{"compound": "GeP2O6F2", "space_group": "P-3, trigonal", "system": "on the lattice of SnP2O6F2", "method": "r²SCAN+D3(BJ)", "remark": "doubtful", "hole mass (harmonic mean over directions) [m_e]": 3.126}
{"compound": "In2AlN3", "space_group": "P3m1", "system": "+1.5% uniaxial strain along [0001], other dimensions held", "method": "DFT (r2SCAN)", "hole mass (harmonic mean over directions) [m_e]": 0.321}
{"compound": "chalcopyrite cadmium silicon diphosphide", "system": "-2.4% uniaxial strain along [110]", "observed": "unstrained CdSiP2 (chalcopyrite, I-42d): hole mass 0.7 m_e", "method": "DFT (LDA)", "hole mass (harmonic mean over directions) [m_e]": 0.267}
{"compound": "rhombohedral BiFeO3", "space_group": "R3c", "system": "+5.4% shear strain between [0001] and [11-20]", "method": "hybrid DFT (HSE06)", "remark": "doubtful: two programs disagree under PBEsol", "hole mass (harmonic mean over directions) [m_e]": 1.598}
{"compound": "GeI3", "space_group": "R-3, rhombohedral", "method": "mTASK", "hole mass (harmonic mean over directions) [m_e]": 1.833}
{"compound": "CaBaP2Te3Se3", "space_group": "P1, triclinic", "method": "r²SCAN+D3(BJ)", "remark": "doubtful", "hole mass (harmonic mean over directions) [m_e]": 0.638}
{"compound": "CdSc4P4Se", "space_group": "R3m, rhombohedral", "method": "DFT (PBEsol)", "hole mass (harmonic mean over directions) [m_e]": 2.243}
{"compound": "Ag2Al2S3Te", "space_group": "C2", "method": "N12-SX", "remark": "doubtful", "hole mass (harmonic mean over directions) [m_e]": 1.209}